HSE06 predicts that RhCs2F4Cl2 in No. 139 has a formation energy of -2.03 eV/atom.

MS0 predicts that NbW in P4/nmm has a calculated band gap of 0.00 eV.

HSE06 predicts that a Cd dopant on a Zn site (Cd_Zn) in GaZnCuSe3 in No. 8 (1 out of 6) has a calculated widest gap near the Fermi level of 1.142 eV and a calculated gap between filled and empty levels of 1.142 eV.

HSE06 gives a S dopant on a Se site (S_Se) in AlGa3SeTe5 in No. 8 (1 out of 5) a calculated widest gap near the Fermi level of 1.273 eV and a calculated gap between filled and empty levels of 1.273 eV.

HSEsol gives the (100) surface plane of americium(III) oxychloride in No. 129 (5.9 Å slab) (remark: doubtful: it includes the strain energy of another functional's geometry) a surface energy of 0.91 J/m2.

PBEsol gives a Fe dopant on a Pt site (Fe_Pt) in Cu3Pt in No. 221 (11.1% Fe-doped) a density of states within about 0.4 eV of the Fermi level of 0.512 states/eV per atom, a spin polarisation near the Fermi level of -23.09 %, a net spin moment of the cell of 3.73 μB and a largest spin moment on one atom of 2.952 μB.

HSE06 gives the (100) surface plane of Ni7Ge2Si in No. 139 (3.6 Å slab) (remark: doubtful: it includes the strain energy of another functional's geometry) a surface energy of 1.73 J/m2.

LDA predicts that a sheet of Fe2Te in P-3m1 (1 layer) has a net magnetic moment of 0.86 μB/atom.

HSE06 gives a neutral O vacancy (site 3 of 3) in HfZr3O8 in C222 (36-atom cell, from the pure elements) a formation energy of 6.56 eV.

PBEsol predicts that a neutral missing N atom (v_N) (site 3 of 7) in Al2InSc4N7 in No. 8 (supercell of 42 atoms) has a calculated widest gap near the Fermi level of 0.747 eV and a calculated gap between filled and empty levels of 0.000 eV.

HSE06 predicts that a neutral Ni-on-Si antisite (Ni_Si) in Al4NiY2Si2 in No. 139 (36-atom supercell, elemental reference states) (remark: doubtful: it includes the strain energy of another functional's geometry) has a formation energy of 0.05 eV.

HSEsol predicts that the (110) surface of Ga2Al3O8 in C2/m (14.5 Å film) has a calculated band gap of 0.00 eV.